{"compound": "reaction Ru(dmbd)(CO)3* → Ru(CO)3* + dmbd* on Ru(0001) precovered with 7.5 H per nm²", "system": "1.59 nm² cell, dmbd: 2,3-dimethylbutadiene", "method": "RPBE//rev-vdW-DF2", "remark": "the clean surface's value is doubtful; DFT didn't follow the whole path", "energy of the transition state less that on the clean surface, both relative to the gas [eV]": 0.52}
{"compound": "surface reaction NH3(ad) → NH2(ad) + H(ad) on ethylbenzene-modified Mo(110) (1.1 molecules nm⁻²)", "system": "1.75 nm² cell, PhEt: ethylbenzene", "method": "rev-vdW-DF2", "remark": "this method missed its lab check on clean surfaces' barriers; the clean surface's cell may differ in width", "energy of the transition state less that on the clean surface, both relative to the gas [eV]": 0.10}
{"compound": "reaction H2* + Cl* → HCl* + H* on Rh(111) precovered with 6.0 I per nm²", "system": "1.01 nm² cell", "method": "r²SCAN+rVV10//rev-vdW-DF2", "remark": "the same calculation in rev-vdW-DF2 missed its lab check on clean surfaces' barriers; DFT didn't follow the whole path; the slab's lower magnetic state isn't used; it binds differently on the clean surface; the clean surface's value is doubtful", "energy of the transition state less that on the clean surface, both relative to the gas [eV]": 0.44}
{"compound": "reaction Mo((CH3)3CN)2(N(CH3)2)2* → Mo((CH3)3CN)(N(CH3)2)2* + (CH3)3CN* on Si-terminated tetragonal MoSi2(112) precovered with 15.7 Si per nm²", "system": "1.65 nm² cell", "method": "rev-vdW-DF2", "remark": "this method missed its lab check on clean surfaces' barriers; the surface itself rearranges; the layer rearranges into a lower form than its reference; the search may have missed a lower arrangement of the layer; the layer is metastable; the clean surface was searched harder than the layer; only an estimate, as no saddle converged; it binds differently on the clean surface; the clean surface's value is doubtful", "energy of the transition state less that on the clean surface, both relative to the gas [eV]": -0.14}
{"compound": "dissociation of adsorbed NH3 to adsorbed NH2 and H on Ir(111) with 1.9 preadsorbed acetylacetonate ligands per nm²", "system": "1.61 nm² cell, acac: acetylacetonate", "method": "r²SCAN+rVV10//rev-vdW-DF2", "remark": "the same calculation in rev-vdW-DF2 missed its lab check on clean surfaces' barriers; the clean surface's cell may differ in width", "energy of the transition state less that on the clean surface, both relative to the gas [eV]": -0.09}
{"compound": "splitting of adsorbed Al(CH3)2Cl into adsorbed Al(CH3)2 and one chlorine adatom on the Al-terminated (001) face of theta-phase CuAl2 precovered with nitrogen at an areal density of 10.9 atoms/nm²", "system": "1.46 nm² cell", "method": "optB88-vdW//rev-vdW-DF2", "remark": "the same calculation in rev-vdW-DF2 missed its lab check on clean surfaces' barriers; the surface itself rearranges; may include a further rebuilding of the surface; it binds differently on the clean surface", "energy of the transition state less that on the clean surface, both relative to the gas [eV]": -0.48}